First-principles data

1. monoclinic Ti2VSn2S10 (space group C2/m), two-dimensional structure, 1-layer slab: r2SCAN+D3(BJ) ionization energy 6.49 eV
2. monoclinic Bi5SbS2Te7 (space group Cm), two-dimensional structure, 1-layer slab: rVV10 ionization energy 5.61 eV
3. (100) tetragonal Rb4OBr2 surface (space group I4/mmm), film 8.1 angstroms in thickness: HSE03 ionization energy 2.83 eV
4. (100) orthorhombic AGS surface (space group Pmn21), film 7.8 angstroms in thickness: r2SCAN+rVV10 ionization energy 5.91 eV
5. orthorhombic YCuMnTe3 (space group Cmcm), two-dimensional structure, 2-layer: hybrid DFT (HSE06) ionization energy 4.80 eV
6. (100) orthorhombic InSbSe3 surface (space group Pnma), film 5.0 angstroms in thickness: DFT (LDA) ionization energy 5.31 eV
7. PbCd2STe2 (space group P3m1), (11-20) surface, 11.7 Å film: r2SCAN+SOC ionization energy 5.20 eV
8. (110) triclinic Y3CuO6 surface (space group P-1), film 11.5 angstroms in thickness: HISS ionization energy 7.19 eV
9. (010) monoclinic BiIn3Se6 surface (space group P21/m), film 6.2 angstroms in thickness: hybrid DFT (HSE06) ionization energy 5.79 eV
10. Al5PSb4 (space group I-4), (100) surface, 14.2 Å film: DFT (LDA) ionization energy 4.90 eV
11. monoclinic SnZnS2 (space group Cm), two-dimensional structure, 2-layer: r2SCAN+D3(BJ) (remark: doubtful) ionization energy 6.11 eV
12. CrPO5, two-dimensional structure: DFT-PBEsol ionization energy 6.87 eV
13. LuOBr, sheet: hybrid DFT (HSE06) ionization energy 7.94 eV
14. Cs2GeF2Cl4 (space group I4/mmm), (100) surface, 3.5 Å film: HSEsol+SOC ionization energy 7.42 eV
15. (010) monoclinic AgZnGaSe3 surface (space group Cm), film 10.0 angstroms in thickness: hybrid DFT (HSE06) ionization energy 6.19 eV
16. Hf2CN4 (space group P-3m1), (11-20) surface, 8.8 Å film: WC ionization energy 4.97 eV
17. (100) monoclinic copper(II) hexafluorozirconate surface (space group C2/m), film 8.6 angstroms in thickness: r2SCAN+rVV10 ionization energy 7.95 eV
18. (010) monoclinic GaAl2N3 surface (space group Cc), film 14.1 angstroms in thickness: DFT (r2SCAN) ionization energy 5.92 eV
19. (100) tetragonal In3Ga2P5 surface (space group I-4m2), film 6.0 angstroms in thickness: sX-LDA ionization energy 5.54 eV
20. RbNaTlBi, thin (11-20)-oriented layer, around 11 Å in thickness, indices relative to the ordered structure's axes, outermost Na exchanged for In: DFT-PBEsol ionization energy 3.49 eV
21. Ba2MgAs2 (space group Cmc21), (100) surface, 9.1 Å film: DFT (r2SCAN) ionization energy 3.29 eV
22. (010) monoclinic CdHg4ZnS6 surface (space group Cm), film 12.2 angstroms in thickness: DFT-PBEsol ionization energy 5.74 eV
23. (100) tetragonal ScIn2AlN4 surface (space group I-4), film 9.6 angstroms in thickness: MS0 ionization energy 5.25 eV
24. Al4PAs3 (space group P3m1), (11-20) surface, 6.0 Å film: WC ionization energy 5.55 eV
25. AuInTe2, neutral V_Au in a sheet, periodic cell with 32 atoms: vdW-DF-C09 ionization energy 5.14 eV
26. (001) B-tantalum(V) oxide surface, film 8.0 angstroms in thickness: MS2 ionization energy 8.48 eV
27. ZrTi2SnSe8, two-dimensional structure: HSEsol ionization energy 6.11 eV
28. (010) baddeleyite-type titania surface, film 4.9 angstroms in thickness: DFT-PBEsol ionization energy 6.70 eV; vs experiment: TiO2 (phase not stated): ionisation energy 7.3 eV
29. (11-20) trigonal MgZn3Te4 surface (space group P3m1), film 6.5 angstroms in thickness: DFT-PBEsol ionization energy 5.55 eV
30. MgZn2Te3 (space group Cmc21), (110) surface, 12.8 Å film: N12 ionization energy 5.20 eV
31. cobaltite (cobalt arsenic sulfide), (010) surface, film 16.5 angstroms in thickness: DFT (r2SCAN) ionization energy 5.07 eV
32. Ca2NiWO6 (space group P21/c), (010) surface, 11.0 Å film: r2SCAN+rVV10 ionization energy 5.42 eV